Simulation summary

Ge2N4Sn(010) slab (space group P21/m), 4.8 Å thick / PBE+D3 (remark: doubtful: it includes the strain energy of another functional's geometry) / surface energy: 1.9 J/m2
Pd(111) slab, 6.7 Å thick / PW91 (remark: doubtful: it includes the strain energy of another functional's geometry) / surface energy: 1.2 J/m2; vs experimental value: Pd (fcc, Fm-3m): mean surface energy 2.1 J/m²
Al5PAs4 (space group R3m), (11-20) surface, 4.0 Å film / DFT (PBE) / surface energy: 0.6 J/m2
PdSiTi(110) slab (space group F-43m), 6.2 Å thick / DFT (PBEsol) / surface energy: 2.2 J/m2
GeO4Sn(110) slab (space group I41md), 4.6 Å thick / MACE-MPA-0+D3(BJ) (machine-learned potential) / surface energy: 1.2 J/m2
GeSi3Ti2(110) slab (space group C2221), 6.0 Å thick / DFT (PBE) (remark: doubtful: it includes the strain energy of another functional's geometry) / surface energy: 1.6 J/m2
MnP (space group Pnma), (100) surface, 7.8 Å film / DFT (r2SCAN) (remark: doubtful: it includes the strain energy of another functional's geometry) / surface energy: 2.8 J/m2
NiAs-type NiTe(10-10) slab (space group P63/mmc), 13.8 Å thick / DFT (PBEsol) / surface energy: 0.6 J/m2
MoPt2-type Ni2V(001) slab, 11.3 Å thick / MEAM (force field) / surface energy: 2.4 J/m2
ZnSnCTe (space group R3m), (11-20) surface, 3.8 Å film / PET-MAD-S 1.6 (machine-learned potential) / surface energy: 0.2 J/m2
Mo(111) slab, 7.2 Å thick / DFT (PBEsol) / surface energy: 3.4 J/m2; vs experimental value: Mo (Im-3m): mean surface energy 1.96 J/m² (at melting point)
AlN(10-10) slab, 5.4 Å thick / DFT (PBE) / surface energy: 2.0 J/m2
hcp Hf(10-10) slab (space group P63/mmc), 11.1 Å thick / MACE-MPA-0 (machine-learned potential) / surface energy: 1.8 J/m2
AlAuGa(11-20) slab (space group R-3m), 4.3 Å thick / DFT (PBE) (remark: doubtful: it includes the strain energy of another functional's geometry) / surface energy: 0.9 J/m2
MoPtNi (space group Imm2), (100) surface, 6.7 Å film / PET-OMat-S (machine-learned potential) / surface energy: 2.5 J/m2
beta-Ge3N4 (space group P63/m), (0001) surface, 4.6 Å film / PET-OMAD-S (machine-learned potential) / surface energy: 2.2 J/m2
zinc-blende CdTe (space group F-43m), (110) surface, 11.7 Å film / PBE+D3(BJ) (remark: doubtful: it includes the strain energy of another functional's geometry) / surface energy: 0.4 J/m2
Ga2NP(11-20) slab (space group P3m1), 7.0 Å thick / DFT (PBEsol) / surface energy: 0.4 J/m2
CoNi3(0001) slab (space group P63/mmc), 6.0 Å thick / DFT (PBEsol) / surface energy: 2.3 J/m2
BiCuOTe(100) slab (space group P4/nmm), 4.0 Å thick / PBE+D3 / surface energy: 0.5 J/m2
Si2TiZr(010) slab (space group Pmc21), 5.1 Å thick / SevenNet-l3i5 (machine-learned potential) / surface energy: 2.0 J/m2
MoW(100) slab (space group Cmmm), 9.4 Å thick / DFT (PBE) (remark: doubtful: it includes the strain energy of another functional's geometry) / surface energy: 3.6 J/m2
Al5P3As2 (space group R3m), (11-20) surface, 5.9 Å film / DFT (r2SCAN) (remark: doubtful: it includes the strain energy of another functional's geometry) / surface energy: 1.0 J/m2
CdHgSSe(11-20) slab (space group R3m), 8.4 Å thick / PET-OMat-S (machine-learned potential) / surface energy: 0.2 J/m2